{"compound": "amorphous SiO2 surface bearing 4.1 OH groups per nm²", "system": "reaction [C11H19O2]* + HfCp(NMe2)3 → NMe2* + [C11H19O2]Hf(C5H5)(NMe2)2 (HfCp(NMe2)3 = (cyclopentadienyl)tris(dimethylamido)hafnium) at a full inhibitor layer of 2,2,6,6-tetramethyl-3,5-heptanedione (enol) (bound by Hthd + OH* → C11H19O2* + H2O; 1.4 per nm²), slab cell with a surface area of 1.45 nm²", "method": "rev-vdW-DF2//r2SCAN+rVV10", "remark": "not checked against measurements; from a constrained structure, not a true saddle; one patch of a glass that a learned potential made; the reference layer relaxed to a lower form; the slab has a lower form", "apparent activation energy relative to the separated reactants [eV]": 3.49, "activation barrier from the adsorbed state [eV]": 4.28}
{"compound": "bare Ru(0001)", "system": "reaction HfCl4 → HfCl3* + Cl* at a full inhibitor layer of hexafluoroacetylacetone (enol) (bound by Hhfac → C5HO2F6* + ½ H2; 2.5 per nm²), 1.57 nm² cell", "method": "optB88-vdW//r2SCAN+rVV10", "remark": "not checked against measurements; the inhibitors move aside, over an unknown barrier; the top may be a constrained point on the way into the layer", "apparent activation energy relative to the separated reactants [eV]": 0.14, "ΔE_TS, inhibited minus uninhibited surface, each at its best site [eV]": 2.39}
{"compound": "clean molybdenum (110) surface", "system": "reaction GaMe3 → GaMe2* + Me* (GaMe3 = trimethylgallium) at a full inhibitor layer of aniline (bound by aniline → C6H6N* + ½ H2; 2.6 per nm²), slab cell with a surface area of 1.54 nm²", "method": "rev-vdW-DF2//r2SCAN+rVV10", "remark": "not checked against measurements; an unconfirmed saddle; its electronic state is in doubt; the inhibitors move aside, over an unknown barrier", "apparent activation energy relative to the separated reactants [eV]": 1.55, "activation barrier from the adsorbed state [eV]": 2.15}
{"compound": "amorphous HfO2 surface bearing 6.7 OH groups per nm²", "system": "reaction O-[C4H12NSi]* + Hf(MeCp)2Me(OMe) → O-Hf(MeCp)2(OMe)* + [C4H12NSi]Me (Hf(MeCp)2Me(OMe) = methoxo(methyl)bis(methylcyclopentadienyl)hafnium) at a full inhibitor layer of bis(dimethylamino)dimethylsilane (bound by SiMe2(NMe2)2 + H* → SiC4H12N* + C2H7N; 1.7 per nm²), slab cell with a surface area of 1.19 nm²", "method": "optB88-vdW//r2SCAN+rVV10", "remark": "not checked against measurements; from a constrained structure, not a true saddle; one patch of a glass that a learned potential made; other bonds change too", "apparent activation energy relative to the separated reactants [eV]": 2.96, "activation barrier from the adsorbed state [eV]": 3.93}
{"compound": "clean copper (111) surface", "system": "reaction HfCp(NMe2)3 → C11H22HfN3* + H* (by C-H scission; HfCp(NMe2)3 = (cyclopentadienyl)tris(dimethylamido)hafnium) at a full inhibitor layer of 2,2,6,6-tetramethyl-3,5-heptanedione (enol) (bound by Hthd → C11H19O2* + ½ H2; 1.3 per nm²), less one molecule per cell,, slab cell with a surface area of 1.48 nm²", "method": "r2SCAN+rVV10", "remark": "not checked against measurements; the inhibitors move aside, over an unknown barrier", "apparent activation energy relative to the separated reactants [eV]": -0.73, "activation barrier from the adsorbed state [eV]": 0.70, "ΔE_TS, inhibited minus uninhibited surface, each at its best site [eV]": -0.08}
{"compound": "amorphous Al2O3 with 7.2 OH per nm²", "system": "reaction O-H* + MoO2Cl2 → O-MoO2Cl* + HCl at a full inhibitor layer of methanesulfonic acid (bound by MeSO3H + OH* → CH3SO3* + H2O; 3.6 per nm²), 1.11 nm² cell", "method": "ωB97M-V//r2SCAN+rVV10", "remark": "not checked against measurements; one patch of a glass that a learned potential made; the slab has a lower form", "apparent activation energy relative to the separated reactants [eV]": 1.05, "activation barrier from the adsorbed state [eV]": 2.03, "reaction energy with the products still adsorbed, referenced to the separated reactants [eV]": 0.09, "energy of the separated products relative to the separated reactants [eV]": 0.30}
{"compound": "bare Pt(111)", "system": "reaction MoO2Cl2 → MoO2Cl* + Cl* at a full inhibitor layer of bis(dimethylamino)dimethylsilane (bound by SiMe2(NMe2)2 → SiC6H17N2* + ½ H2; 1.2 per nm²), 1.67 nm² cell", "method": "optB88-vdW//r2SCAN+rVV10", "remark": "not checked against measurements; from a constrained structure, not a true saddle", "apparent activation energy relative to the separated reactants [eV]": -1.95, "ΔE_TS, inhibited minus uninhibited surface, each at its best site [eV]": -0.84}
{"compound": "a-Si3N4 surface bearing 4.3 NH2 groups and 4.3 NH groups per nm²", "system": "reaction [C2H3O2]* + TiCl4 → Cl* + [C2H3O2]TiCl3 at a full inhibitor layer of acetic acid (bound by AcOH + NH2* → C2H3O2* + NH3; 4.3 per nm²), slab cell with a surface area of 1.16 nm²", "method": "r2SCAN+rVV10", "remark": "not checked against measurements; its edge-sharing tetrahedra may be unusually reactive; one patch of a glass that a learned potential made; the slab has a lower form", "apparent activation energy relative to the separated reactants [eV]": 0.64, "activation barrier from the adsorbed state [eV]": 1.72, "energy of the separated products relative to the separated reactants [eV]": 0.34}